First-principles data

Q: What does PBE give for a 2D sheet of Ga2 Se1 Te2?
A: The average nearest-neighbor distance is 2.703 angstrom, the vertical height h between the lowest and highest atoms is 6.668 angstrom, the lattice parameter a is 3.911 angstrom and the average Ga-site bond length (6 nearest neighbors) is 2.820 angstrom.

Task: estimate the PBE+D3(BJ) result for 1T-vanadium(IV) sulfide (on the lattice of VSe2).
Answer: average nearest-neighbor distance 2.376 angstrom and average S-site bond length (3 nearest neighbors) 2.376 angstrom

Task: estimate the PBE result for Ge5 Si4 Sn1 (#119) (-3.6% biaxial strain in the (001) plane, other dimensions held).
Answer: average nearest-neighbor distance 2.398 angstrom, shortest Ge nearest-neighbour distance 2.373 angstrom and longest Ge–X distance (X = first-shell neighbor) 2.563 angstrom

Q: What does PBEsol give for Ba2NbTiO6 (P4/mmm) (+4.5% shear strain between [100] and [001])?
A: The average nearest-neighbor distance is 2.169 angstrom, the shortest Ti nearest-neighbour distance is 2.008 angstrom and the longest Ti–X distance (X = first-shell neighbor) is 2.017 angstrom.